r2SCAN run on a-Te-Sb-Ge (30 at.% Sb and 12 at.% Ge, balance Te) (remark: a learned potential made the glass) finished: static relative permittivity = 41.8
r2SCAN run on a-Ti-Hf-Ta-Zr-O (cation ratio Ti:Hf:Ta:Zr = 66:14:14:6) (remark: a learned potential made the glass) finished: static relative permittivity = 28.0
r²SCAN+rVV10 run on a-Si-P-Li-O (cation ratio Si:P:Li = 71:18:11) (remark: a learned potential made the glass) finished: ρ = 2.248 g cm⁻³, modulus of elasticity = 58.8 GPa, average cation coordination number = 3.96, average nearest-neighbor bond length = 1.638 angstrom, formation energy relative to the pure elements = -2.80 eV/atom
r²SCAN+rVV10 run on amorphous In52Sn29W19 oxide (remark: a learned potential made the glass) finished: ρ = 6.819 g cm⁻³, modulus of elasticity = 99.3 GPa, average cation coordination number = 5.64, average nearest-neighbor bond length = 2.071 angstrom, formation energy relative to the pure elements = -1.89 eV/atom
r²SCAN+rVV10 run on a-Ta-Hf-Sc-La-O (cation ratio Ta:Hf:Sc:La = 45:28:21:6) (remark: a learned potential made the glass) finished: ρ = 7.636 g cm⁻³, modulus of elasticity = 109 GPa, average cation coordination number = 6.18, average nearest-neighbor bond length = 2.084 angstrom, formation energy relative to the pure elements = -3.41 eV/atom
r²SCAN+rVV10 run on a-Hf-La-O (cation ratio Hf:La = 82:18) (remark: a learned potential made the glass) finished: ρ = 8.850 g cm⁻³, modulus of elasticity = 134 GPa, average cation coordination number = 6.54, average nearest-neighbor bond length = 2.184 angstrom, formation energy relative to the pure elements = -3.75 eV/atom
r²SCAN with HSE06's shift run on a-Si33.7Ca10.1O14.1N42.2 (remark: a learned potential made the glass) finished: calculated optical gap E_opt from Tauc extrapolation = 4.75 eV, RI at 633 nm = 1.945
r2SCAN run on a-Se-Ge-As (16 at.% Ge and 11 at.% As, balance Se) (remark: a learned potential made the glass) finished: static relative permittivity = 8.88
r²SCAN+rVV10 run on a-Te-Ge-In (40 at.% Ge and 17 at.% In, balance Te) (remark: a learned potential made the glass) finished: ρ = 5.750 g cm⁻³, modulus of elasticity = 36.7 GPa, average coordination number = 3.38, average nearest-neighbor bond length = 2.752 angstrom, formation energy relative to the pure elements = -0.0353 eV/atom
r²SCAN with HSE06's shift run on a-Si28.8Zr3.6B3.2O54.1N10.3 (remark: a learned potential made the glass) finished: calculated optical gap E_opt from Tauc extrapolation = 5.22 eV, RI at 633 nm = 1.607
r²SCAN with HSE06's shift run on amorphous Hf52Ta30Si18 oxide (remark: a learned potential made the glass) finished: calculated optical gap E_opt from Tauc extrapolation = 5.00 eV, RI at 633 nm = 1.994
r²SCAN with HSE06's shift run on a-Hf-Sc-O (cation ratio Hf:Sc = 82:18) (remark: a learned potential made the glass) finished: calculated optical gap E_opt from Tauc extrapolation = 5.56 eV, RI at 633 nm = 2.079
r2SCAN run on a-Zr-Ta-Hf-O (cation ratio Zr:Ta:Hf = 45:32:23) (remark: a learned potential made the glass) finished: static relative permittivity = 20.7
r²SCAN with HSE06's shift run on a-Se-Ge-Sb-As (27 at.% Ge, 20 at.% Sb and 13 at.% As, balance Se) (remark: a learned potential made the glass; this method failed a lab check: Tauc gap, between like materials) finished: calculated optical gap E_opt from Tauc extrapolation = 0.812 eV
a learned potential run on amorphous La48Si47Ti5 oxynitride with 10% N finished: ρ = 4.635 g cm⁻³, total atomic number density = 68.70 atoms/nm³, average cation coordination number = 5.672
r2SCAN run on a-Te-Sb-Si-S (22 at.% Sb, 8 at.% Si and 7 at.% S, balance Te) (remark: a learned potential made the glass) finished: static relative permittivity = 30.3